Calculated properties

Crystal	Case	Method	Remark	Result
reaction Al(C2H5)(Cp)* → Al(Cp)* + C2H5* on Al-terminated NiAl(100)	-	harmonic transition-state theory on optB88-vdW//rev-vdW-DF2	the same calculation in rev-vdW-DF2 missed its lab check on barriers; an adsorbate's ring lies on the surface, and has nearly left its metal	log10(kf/s⁻¹) at 200 °C 4.9; log10(kf/s⁻¹) at 300 °C 6.2; log10(kf/s⁻¹) at 400 °C 7.1; log10 of the reverse rate constant in s⁻¹ at 300 °C, per site at unit coverages 3.1
H2O* dissociation to OH* + H* on CO/Mo(321) with 9.0 CO species/nm²	1.11 nm² surface supercell	harmonic transition-state theory on optB88-vdW//rev-vdW-DF2	the same calculation in rev-vdW-DF2 missed its lab check on clean surfaces' barriers; the layer rearranges into a higher form than its reference, and a lower one may exist; the layer has a lower arrangement that the search missed; the search may have missed a lower arrangement of the layer	log10(kf/s⁻¹) at 200 °C 3.3; log10(kf/s⁻¹) at 300 °C 5.1; log10(kf/s⁻¹) at 400 °C 6.3
AlH(CH3)2(ad) → Al(CH3)2(ad) + H(ad) on Al/Ir-terminated IrAl(110) precovered with 9.8 × 10¹⁴ F atoms/cm²	1.02 nm² surface supercell	harmonic transition-state theory on r2SCAN+rVV10//rev-vdW-DF2	the same calculation in rev-vdW-DF2 missed its lab check on clean surfaces' barriers; the surface itself rearranges; the layer rearranges into a higher form than its reference, and a lower one may exist; an adsorbed state may be short-lived; it may split as it lands; the layer has a lower arrangement that the search missed; the saddle has no imaginary mode on a rigid slab; the search may have missed a lower arrangement of the layer; may include a further rebuilding of the surface	log10(kf/s⁻¹) at 200 °C 9.6; log10(kf/s⁻¹) at 300 °C 10.2; log10(kf/s⁻¹) at 400 °C 10.6
splitting of surface-bound HCHO into surface-bound CH2 and O on the iridium (111) surface already carrying 1.9 cyclopentadienyl ligands per square nanometer	1.61 nm² surface supercell	harmonic transition-state theory on rev-vdW-DF2	this method missed its lab check on clean surfaces' barriers; the layer has a lower arrangement that the search missed	log10(kf/s⁻¹) at 200 °C 2.8; log10(kf/s⁻¹) at 300 °C 4.6; log10(kf/s⁻¹) at 400 °C 5.9
decomposition of adsorbed CHC to adsorbed CH and adsorbed atomic carbon on Al-terminated Ni2Al3(10-11)	-	harmonic transition-state theory on r2SCAN+rVV10//rev-vdW-DF2	the same calculation in rev-vdW-DF2 missed its lab check on barriers	log10(kf/s⁻¹) at 200 °C -1.5; log10(kf/s⁻¹) at 300 °C 1.1; log10(kf/s⁻¹) at 400 °C 2.8; log10 of the reverse rate constant in s⁻¹ at 300 °C, per site at unit coverages -15.3
reaction Co(cyclo[C(CHCH3)CHCHCHCH])* → Co* + cyclo[C(CHCH3)CHCHCHCH]* on Co/Si-terminated CoSi2(110)	-	harmonic transition-state theory on RPBE//rev-vdW-DF2	the surface itself rearranges	log10(kf/s⁻¹) at 200 °C 10.3; log10(kf/s⁻¹) at 300 °C 11.0; log10(kf/s⁻¹) at 400 °C 11.5
surface reaction Si2Cl6(ads) → SiCl2SiCl3(ads) + Cl(ads) on Ni/Si-terminated NiSi(111) initially covered with CH2CHCH2 at 1.7 per nm²	1.16 nm² surface supercell	harmonic transition-state theory on rev-vdW-DF2	this method missed its lab check on clean surfaces' barriers; may be too fast, as any rise to the separated fragments isn't counted	log10(kf/s⁻¹) at 200 °C 5.7; log10(kf/s⁻¹) at 300 °C 6.9; log10(kf/s⁻¹) at 400 °C 7.8; base-10 logarithm of the reaction probability per incident gas molecule at 300 °C, if not blocked by the layer -5.1
reaction SiH* → H* + Si* on Si-terminated Mo3Si(110) precovered with 8.9 C per nm²	1.35 nm² surface supercell	harmonic transition-state theory on r2SCAN+rVV10//rev-vdW-DF2	the same calculation in rev-vdW-DF2 missed its lab check on clean surfaces' barriers; the surface itself rearranges; the layer rearranges into a higher form than its reference, and a lower one may exist; the barrier may be far too high, as the path may not begin at the reactant's lowest pose; may include a further rebuilding of the surface	log10(kf/s⁻¹) at 200 °C 4.7; log10(kf/s⁻¹) at 300 °C 6.2; log10(kf/s⁻¹) at 400 °C 7.2
reaction Cu(hfac)* → Cu* + hfac* on Al/Cu-terminated η2-CuAl(001) (axes b < c < a)	hfac: hexafluoroacetylacetonate	harmonic transition-state theory on r2SCAN+rVV10//rev-vdW-DF2	the same calculation in rev-vdW-DF2 missed its lab check on barriers	log10(kf/s⁻¹) at 200 °C 0.6; log10(kf/s⁻¹) at 300 °C 2.8; log10(kf/s⁻¹) at 400 °C 4.3; log10 of the reverse rate constant in s⁻¹ at 300 °C, per site at unit coverages 6.4
the reaction Pt(CH3)(CO)* → Pt(CO)* + CH3* on Pt(111)	-	harmonic transition-state theory on r2SCAN+rVV10//rev-vdW-DF2	the same calculation in rev-vdW-DF2 missed its lab check on barriers	log10(kf/s⁻¹) at 200 °C 8.2; log10(kf/s⁻¹) at 300 °C 8.9; log10(kf/s⁻¹) at 400 °C 9.4; log10 of the reverse rate constant in s⁻¹ at 300 °C, per site at unit coverages 8.6
SiH2I2(a) → SiHI2(a) + H(a) on Si-terminated t-WSi2(112) predosed to a coverage of 14.5 F atoms/nm²	1.24 nm² surface supercell	harmonic transition-state theory on optB88-vdW//rev-vdW-DF2	the same calculation in rev-vdW-DF2 missed its lab check on clean surfaces' barriers; the surface itself rearranges; the layer rearranges into a lower form than its reference; the layer has a lower arrangement that the search missed; counts from the reactant's rearranged layer; may include a further rebuilding of the surface; only an estimate, as no saddle converged	log10(kf/s⁻¹) at 200 °C -3.5; log10(kf/s⁻¹) at 300 °C -0.6; log10(kf/s⁻¹) at 400 °C 1.4
reaction Mo((CH3)3CN)2(N(CH3)2)* → Mo((CH3)3CN)2* + N(CH3)2* on Mo/Si-terminated tetragonal MoSi2(110)	-	harmonic transition-state theory on r2SCAN+rVV10//rev-vdW-DF2	the same calculation in rev-vdW-DF2 missed its lab check on barriers	log10(kf/s⁻¹) at 200 °C 8.0; log10(kf/s⁻¹) at 300 °C 8.9; log10(kf/s⁻¹) at 400 °C 9.6; log10 of the reverse rate constant in s⁻¹ at 300 °C, per site at unit coverages 6.1
the reaction Mo(NH2)I4* → Mo(NH2)I3* + I* on Mo/N-terminated β-Mo2N(001)	-	harmonic transition-state theory on optB88-vdW//rev-vdW-DF2	the same calculation in rev-vdW-DF2 missed its lab check on barriers; close to its periodic image, so may depend on the cell's size; no saddle, as the path falls straight to the products	log10(kf/s⁻¹) at 200 °C 12.0; log10(kf/s⁻¹) at 300 °C 12.1; log10(kf/s⁻¹) at 400 °C 12.2
the reaction Zr(N(CH3)2)3(Cp)* → Zr(CH3NCH2)(N(CH3)2)2(Cp)* + H* on Si-terminated ZrSi2(021) (axes c < a < b)	-	harmonic transition-state theory on optB88-vdW//rev-vdW-DF2	the same calculation in rev-vdW-DF2 missed its lab check on barriers; no saddle was found on the path	log10(kf/s⁻¹) at 200 °C 5.3; log10(kf/s⁻¹) at 300 °C 6.8; log10(kf/s⁻¹) at 400 °C 7.9; log10 of the reverse rate constant in s⁻¹ at 300 °C, per site at unit coverages 0.6; log10 of the reactive uptake coefficient per gas-surface collision at T = 300 °C -1.5
HCHO* → CH2* + O* on acac-precovered Ru(0001) (2.5 acac/nm²)	1.59 nm² cell, acac: acetylacetonate	harmonic transition-state theory on optB88-vdW//rev-vdW-DF2	the same calculation in rev-vdW-DF2 missed its lab check on clean surfaces' barriers; the barrier may be too high, as the path starts above the reactants' lowest state	log10(kf/s⁻¹) at 200 °C 3.0; log10(kf/s⁻¹) at 300 °C 4.8; log10(kf/s⁻¹) at 400 °C 6.0; log10 of the reverse rate constant in s⁻¹ at 300 °C, per site at unit coverages -4.6
surface reaction CH2C(C)CH_ads → CH2CC_ads + CH_ads at the Al/Ru-terminated (110) surface of RuAl	-	harmonic transition-state theory on rev-vdW-DF2	this method missed its lab check on barriers	log10(kf/s⁻¹) at 200 °C 9.0; log10(kf/s⁻¹) at 300 °C 9.8; log10(kf/s⁻¹) at 400 °C 10.3; log10 of the reverse rate constant in s⁻¹ at 300 °C, per site at unit coverages 3.8
reaction Sc(Cp)* → Sc(cyclo[CCHCHCHCH])* + H* on Al/Sc-terminated Al3Sc(111) precovered with 6.9 Sc per nm²	1.16 nm² surface supercell	harmonic transition-state theory on optB88-vdW//rev-vdW-DF2	the same calculation in rev-vdW-DF2 missed its lab check on clean surfaces' barriers; the program warned about an electronic state	log10(kf/s⁻¹) at 200 °C 10.5; log10(kf/s⁻¹) at 300 °C 10.8; log10(kf/s⁻¹) at 400 °C 11.0; log10 of the reverse rate constant in s⁻¹ at 300 °C, per site at unit coverages 2.1
reaction Cu(hfac)(cod)* → Cu(cod)* + hfac* on Al-terminated θ-CuAl2(001) precovered with 3.8 CH3 per nm²	1.83 nm² cell, cod: 1,5-cyclooctadiene, hfac: hexafluoroacetylacetonate	harmonic transition-state theory on rev-vdW-DF2	this method missed its lab check on clean surfaces' barriers; the surface itself rearranges; a bond is so stretched that an adsorbate may be little more than its pieces; an adsorbed state may be short-lived; it may split as it lands; the search may have missed a lower arrangement of the layer; may be too fast, as any rise to the separated fragments isn't counted	log10(kf/s⁻¹) at 200 °C 8.9; log10(kf/s⁻¹) at 300 °C 9.6; log10(kf/s⁻¹) at 400 °C 10.1
reaction Rh(MeCp)* → Rh* + (MeCp)* on Rh(100)	-	harmonic transition-state theory on rev-vdW-DF2	this method missed its lab check on barriers; a ligand is bound by another atom than usual; an adsorbate's ring lies on the surface, and has nearly left its metal	log10(kf/s⁻¹) at 200 °C 10.8; log10(kf/s⁻¹) at 300 °C 11.1; log10(kf/s⁻¹) at 400 °C 11.4
conversion of Ta(NH2)I4* + H* to Ta(NH2)I3* + HI* on the N termination of ε-TaN(10-11)	-	harmonic transition-state theory on optB88-vdW//rev-vdW-DF2	the same calculation in rev-vdW-DF2 missed its lab check on barriers; the barrier may be far too high, as the path may not begin at the reactant's lowest pose; no saddle, and the path may rise further	log10 of the site-normalized forward rate constant in s⁻¹ at unit coverages, 200 °C -11.1; log10 of the site-normalized forward rate constant in s⁻¹ at unit coverages, 300 °C -6.9; log10 of the site-normalized forward rate constant in s⁻¹ at unit coverages, 400 °C -4.0; log10 of the reverse rate constant in s⁻¹ at 300 °C, per site at unit coverages 3.3
dissociation of adsorbed SiH2Cl2 into SiH2Cl* and Cl* on Si-terminated NiSi2(111) bearing 5.2 CH2CHCH2 per nm²	1.15 nm² surface supercell	harmonic transition-state theory on rev-vdW-DF2	this method missed its lab check on clean surfaces' barriers; the surface itself rearranges; the layer has a lower arrangement that the search missed; the layer rearranges into a higher form than its reference, and a lower one may exist; the search may have missed a lower arrangement of the layer; the barrier may be too low, as DFT didn't follow the whole path	log10(kf/s⁻¹) at 200 °C -3.8; log10(kf/s⁻¹) at 300 °C -0.9; log10(kf/s⁻¹) at 400 °C 1.2; log10 of the reverse rate constant in s⁻¹ at 300 °C, per site at unit coverages -3.3
elementary step NbBr5* → NbBr4* + Br* on the Br-precovered (6.5 per nm²) Si-terminated NbSi2(10-12) surface	1.53 nm² surface supercell	harmonic transition-state theory on RPBE//rev-vdW-DF2	the surface itself rearranges; the barrier may be far too high, as the top wasn't joined to the reactant; no saddle, as the path falls straight to the products; may be too fast, as any rise to the separated fragments isn't counted; the reactant is unbound in this method, so this means little	log10(kf/s⁻¹) at 200 °C 5.2; log10(kf/s⁻¹) at 300 °C 6.5; log10(kf/s⁻¹) at 400 °C 7.4
H* + Mo(OH)Cl4* → H2O* + MoCl4* on Si-terminated Mo5Si3(110)	-	harmonic transition-state theory on rev-vdW-DF2	this method missed its lab check on barriers; the barrier may be far too high, as the path may not begin at the reactant's lowest pose; only an estimate, as no saddle converged; further bonds break past the saddle	log10 of the site-normalized forward rate constant in s⁻¹ at unit coverages, 200 °C -3.6; log10 of the site-normalized forward rate constant in s⁻¹ at unit coverages, 300 °C -0.4; log10 of the site-normalized forward rate constant in s⁻¹ at unit coverages, 400 °C 2.0
reaction AlCpCl* → Al(Cp)* + Cl* on Al-terminated D023-ZrAl3(110)	-	harmonic transition-state theory on r2SCAN+rVV10//rev-vdW-DF2	the same calculation in rev-vdW-DF2 missed its lab check on barriers	log10(kf/s⁻¹) at 200 °C 11.1; log10(kf/s⁻¹) at 300 °C 11.4; log10(kf/s⁻¹) at 400 °C 11.6; log10 of the reverse rate constant in s⁻¹ at 300 °C, per site at unit coverages 10.6
reaction SiCl* → Cl* + Si* on Ni-terminated δ-Ni2Si(100) (axes b < a < c) precovered with 3.8 SiCl per nm²	1.05 nm² surface supercell	harmonic transition-state theory on rev-vdW-DF2	this method missed its lab check on clean surfaces' barriers	log10(kf/s⁻¹) at 200 °C 5.9; log10(kf/s⁻¹) at 300 °C 7.0; log10(kf/s⁻¹) at 400 °C 7.9; log10 of the reverse rate constant in s⁻¹ at 300 °C, per site at unit coverages 8.3
the reaction H2* → 2 H* on Al-terminated γ-TiAl(110) precovered with 11.0 Cl per nm²	1.37 nm² cell	harmonic transition-state theory on r2SCAN+rVV10//rev-vdW-DF2	the same calculation in rev-vdW-DF2 missed its lab check on clean surfaces' barriers; the surface itself rearranges; the layer rearranges into a lower form than its reference; the layer has a lower arrangement that the search missed; the barrier may be too high, as the path starts above the reactants' lowest state; counts from the reactant's rearranged layer; the top may be too high, as its layer is in a higher form than the reactant's; may include a further rebuilding of the surface; the layer is metastable; the saddle is mainly another motion than the bond's breaking; the slab's lower magnetic state isn't used	log10(kf/s⁻¹) at 200 °C -6.5; log10(kf/s⁻¹) at 300 °C -3.6; log10(kf/s⁻¹) at 400 °C -1.5
surface reaction Si2H6(ads) + I(ads) → SiH3SiH2(ads) + HI(ads) on Si-terminated TiSi(210) (lattice parameters b < c < a)	-	harmonic transition-state theory on r2SCAN+rVV10//rev-vdW-DF2	the same calculation in rev-vdW-DF2 missed its lab check on barriers; an adsorbate has partly split; only an estimate, as no saddle converged	log10 of the site-normalized forward rate constant in s⁻¹ at unit coverages, 200 °C -0.2; log10 of the site-normalized forward rate constant in s⁻¹ at unit coverages, 300 °C 2.2; log10 of the site-normalized forward rate constant in s⁻¹ at unit coverages, 400 °C 3.9
reaction Co(tmeda)(C2H5)Cl* → Co(tmeda)Cl* + C2H5* on Co(0001)	tmeda: tetramethylethylenediamine	harmonic transition-state theory on RPBE//rev-vdW-DF2	the path may rise further; the barrier may be far too high, as the path may not begin at the reactant's lowest pose; only an estimate, as no saddle converged	log10(kf/s⁻¹) at 200 °C -5.4; log10(kf/s⁻¹) at 300 °C -2.5; log10(kf/s⁻¹) at 400 °C -0.4
SiF2CH3* → CH3* + SiF2* on the Si/Ti-terminated C54-TiSi2(131) surface, indexed with a < b < c	-	harmonic transition-state theory on optB88-vdW//rev-vdW-DF2	the same calculation in rev-vdW-DF2 missed its lab check on barriers	log10(kf/s⁻¹) at 200 °C 6.0; log10(kf/s⁻¹) at 300 °C 7.3; log10(kf/s⁻¹) at 400 °C 8.2; log10 of the reverse rate constant in s⁻¹ at 300 °C, per site at unit coverages 9.5
elementary step SiCH3* + H* -> CH4* + Si* on the Si-terminated HfSi(210) surface (axes b < c < a)	-	harmonic transition-state theory on RPBE//rev-vdW-DF2	a lower path, on which other bonds change too, may exist	log10 of the site-normalized forward rate constant in s⁻¹ at unit coverages, 200 °C -6.3; log10 of the site-normalized forward rate constant in s⁻¹ at unit coverages, 300 °C -2.9; log10 of the site-normalized forward rate constant in s⁻¹ at unit coverages, 400 °C -0.5; log10 of the reverse rate constant in s⁻¹ at 300 °C, per site at unit coverages -6.7